Calculated properties

| Formula | Symmetry | System | Functional | Remark | Result |
|---|---|---|---|---|---|
| tetradymite-type Sb2SeTe2 | R-3m | Si substituting for Te, 1 in 14 | rVV10 | - | substitution energy E_sub 1.88 eV |
| Al6Ni4PtIr | P1, triclinic | Ge_{Al} (site 4 of 6), 1/18 substitution | HSE06 | - | D(E) averaged from about 0.4 eV below to about 0.4 eV above E_F 0.244 states/eV per atom |
| NiCoZr2Sb2 | I-42d, tetragonal | - | LDA | doubtful: it includes the strain energy of another functional's geometry | heat of formation -0.71 eV/atom |
| ZrHf3Mg3 | P63/m, hexagonal | - | OFR2 | doubtful: it includes the strain energy of another functional's geometry | heat of formation 0.08 eV/atom |
| ZrNb3N4 | P-6m2 | B substituting for N (next to 6 Nb), 1 in 16 | BEEF-vdW | - | D(E) averaged from about 0.4 eV below to about 0.4 eV above E_F 0.344 states/eV per atom |
| AlNi8RhLa2 | Cmmm, orthorhombic | neutral Va_{Ni} (next to 1 Al, 3 La, 7 Ni and 1 Rh), supercell size: 36 atoms, reference: pure elements | PET-OMat-S (machine-learned potential) | - | E_f 0.87 eV |
| ZnCdSn2As4 | I-4 | - | PBEsol | - | calculated density 5.620 g/cm³; mean nearest-neighbour distance 2.521 angstrom; unit cell dimension a 5.959 angstrom; unit-cell parameter c 11.89 angstrom; Cd–neighbour distance averaged over the 4 closest atoms 2.612 angstrom; Zn–neighbour distance averaged over the 4 closest atoms 2.462 angstrom |
| Pt2W | Cmcm, orthorhombic | (001) face, thickness t = 6.8 Å | HSE03 | - | D(E) averaged from about 0.2 eV below to about 0.2 eV above E_F 0.464 states/eV per atom |
| SnInAu2 | R3m, rhombohedral | (11-20) face, thickness t = 5.9 Å | HSE06 | - | calculated bandgap energy 0.00 eV |
| Ta6CN2 | P-3m1 | neutral C-on-N antisite, 36-atom cell, from the pure elements | PBEsol | - | E_f 0.66 eV |
| SiGe | C2, monoclinic | (100) face, slab thickness 12.3 Å, H-passivated | MS-PBEl | - | ionization energy 4.85 eV |
| Ag3BrI2 | Cm, monoclinic | neutral Va_{Br}, supercell size: 30 atoms, reference: pure elements | mBEEF | doubtful: it includes the strain energy of another functional's geometry | E_f 2.71 eV |
| Sn2Zn2Sr | P21/m, monoclinic | (010) face, thickness t = 6.8 Å | PBEsol | - | E_vac − E_F 4.05 eV |
| ZnMg2Si | Amm2, orthorhombic | (010) face, thickness t = 11.7 Å | PBEsol | - | E_vac − E_F 3.96 eV |
| Bi2AuZr6 | P31m, trigonal | Sc_{Zr} (11-fold site), 1/18 substitution | HSE06 | - | substitution energy E_sub -0.13 eV |
| MoZr2B6 | P6/mmm, hexagonal | Hf_{Zr}, 1/12 substitution | PBEsol | - | unit cell dimension a 5.366 angstrom; unit-cell parameter c 3.442 angstrom; average distance from the dopant site to its 12 nearest neighbors 2.483 angstrom; relative variation of the volume per atom -0.177 % |
| Ti3As | I-4 | Ge substituting for As, 25% Ge | r2SCAN+rVV10 | - | D(E) averaged from about 0.4 eV below to about 0.4 eV above E_F 0.830 states/eV per atom |
| NbPtGe | P-6m2 | (11-20) surface, 8.6 Å film | MS-PBEl | - | E_vac − E_F 4.57 eV |
| Au8In | C2/m | (100) surface, 17.2 Å film | GAM | - | E_vac − E_F 4.64 eV |
| Mn2NbHf | Fm-3m, cubic | (110) face, thickness t = 8.7 Å | HISS | - | net magnetic moment μ 1.03 Bohr magnetons per atom |
| MgHgS2 | Pna21 | (010) surface, 8.1 Å film | HSE12s | - | ionization energy 6.88 eV |
| InCsBr3 | P-1, triclinic | (010) face, thickness t = 7.5 Å | TPSS | doubtful: it includes the strain energy of another functional's geometry | surface energy 0.08 J m⁻² |
| Zn2In3ScN2 | Amm2, orthorhombic | - | PET-MAD-S 1.6 (machine-learned potential) | - | heat of formation -0.23 eV/atom |
| AuZr2C | Cmcm, orthorhombic | (001) face, thickness t = 4.7 Å | r2SCAN | - | surface energy 1.59 J m⁻² |